Computed values

## second transition state in the aqueous oxidation of the Si-H bond of Si(OSiH3)(SiH3)2-H (a cluster model of silicon's native oxide) by H2O2 with HCl, 3 further explicit waters, etchant at 1 mol/L, its parts already together, multistep oxidation; at this point: H-O forms, Si-H breaks, O-O breaks and H transfer
ωB97M-V/SMD//B3LYP-D4 results
Wiberg index of the scissile Si–H bond to the leaving group: 0.65
IAO-derived charge of the silicon center: 0.79 e
leaving-hydrogen IAO charge: -0.19 e

## intermediate in the aqueous oxidation of the Si-H bond of SiH-H on an edge of a ten-atom cage cut from silicon and capped with H, as on a (100) face (a cluster model of silicon) by ClO⁻, 3 further explicit waters, etchant at 1 mol/L, multistep oxidation; at this point: adduct
ωB97M-V/SMD//B3LYP-D4 results
Wiberg index of the scissile Si–H bond to the leaving group: 0.93
IAO-derived charge of the silicon center: 0.36 e
leaving-hydrogen IAO charge: -0.13 e
WBI(Si–O, new bond): 0.15

## the second transition state in the aqueous oxidation of the Si-H bond of Si(SiH3)(CH3)(OH)-H (a cluster model of silicon with carbon) by peracetic acid, 3 further explicit waters, etchant at 1 mol/L, multistep oxidation; at this point: 2 H transfers
ωB97M-V/SMD//B3LYP-D4 results
Wiberg index of the scissile Si–H bond to the leaving group: 0.86
IAO-derived charge of the silicon center: 1.06 e
leaving-hydrogen IAO charge: -0.19 e

## intermediate in the aqueous oxidation of the Si-H bond of Si(OH)3-H by H2O2 with F⁻, 3 further explicit waters, etchant at 1 mol/L, its parts already together, multistep oxidation; at this point: adduct
ωB97M-V/SMD//B3LYP-D4 results
Wiberg index of the scissile Si–H bond to the leaving group: 0.79
IAO-derived charge of the silicon center: 1.62 e
leaving-hydrogen IAO charge: -0.25 e

## intermediate in the aqueous oxidation of the Si-H bond of SiF3-H by H2SO5, 3 further explicit waters, etchant at 1 mol/L, its parts already together, multistep oxidation; at this point: adduct
ωB97M-V/SMD//B3LYP-D4 results
Wiberg index of the scissile Si–H bond to the leaving group: 0.83
IAO-derived charge of the silicon center: 1.78 e
leaving-hydrogen IAO charge: -0.23 e
WBI(Si–O, new bond): 0.41